## cubic GaP, complex formed by a P-site vacancy and a Mg-on-Ga substitution, charge -3, spin 1/2, about Cs symmetry, nucleus: P with 4 Ga at 2.35 to 2.45 Å, 2.45 Å from the atom with the most spin, mean of 2 alike
HSE results
remark: the isotropic part lacks core polarization
isotropic ³¹P hyperfine coupling constant: 27.4 MHz
³¹P anisotropic hyperfine coupling constant b (A∥ = a + 2b): 3.79 MHz